Formula; Space group; System; Functional; Remark; Workfunction [eV]
rhombohedral Hf2GaN; R3m; (11-20) face, film 7.9 angstroms in thickness; PBEsol; -; 3.4
monoclinic RhAs2 (rhodium diarsenide); P2_1/c; (001) face, film 5.6 angstroms in thickness; HSE06; doubtful; 4.8
NiCuS4; -; sheet; PBEsol; -; 5.0
monoclinic Rh2CuAl8; C2/m; (010) face, film 6.8 angstroms in thickness; HSE06; -; 4.4
orthorhombic WInO4; Cmmm; (010) face, film 10.5 angstroms in thickness; HSE06; -; 4.2
tetragonal Zr2Ti2CrN5; I4/mmm; (110) face, film 8.7 angstroms in thickness; r²SCAN+rVV10; -; 2.6
monoclinic La4GaSb; C2/c; (100) face, film 4.1 angstroms in thickness; PBEsol; -; 2.9
tetragonal MoAl4; I4/m; (100) face, film 16.4 angstroms in thickness; LDA; -; 4.7